Calculated properties

Q: What does r²SCAN give for substitutional Bi on the As site at the As-core 30° Shockley partial in gallium monoarsenide (F4̄3m, #216) (Burgers vector 1/6⟨112⟩, line along ⟨110⟩, glide plane (111), core structure: glide set, with its core atoms paired along the line, one defect per 16.0 Å of line)?
A: The shortest interatomic distance to Bi at the core in charge state 0 is 2.63 Å, the Löwdin charge on Bi at the dislocation core in charge state 0 is 0.33 e, the distance of the lowest-energy site from the dislocation core centre, charge state 0 is 1.0 Å and the excess Voronoi cell volume in the defect-free core at its preferred segregation site (charge state 0) is 4.6 %.